Simulation summary

* BST50 (BaSrTi2O6) (space group I4mm), neutral barium-site vacancy, cell size N_atoms = 40: TPSS calculated largest spacing between adjacent energy levels near the Fermi level 1.994 eV, calculated E_LUMO − E_HOMO 0.000 eV; vs expt.: Ba0.5Sr0.5TiO3 (alloy, Pm-3m): optical gap = 3.2 eV (film, spin-coated at 8000 rpm on Si, annealed at 850 C, Tauc plot from reflectance)
* LiCaN (space group Pnma): rSCAN calculated largest spacing between adjacent energy levels near the Fermi level 1.817 eV, calculated E_LUMO − E_HOMO 1.817 eV